Simulation summary

compound, space group, theory, result
Hg2ZnS3, "Cmc21, #36", r2SCAN, ε∞ (r2SCAN) 7.67
NaLa(CO3)2, "Pmc21, #26", HSE06, theoretical Eg 6.6 eV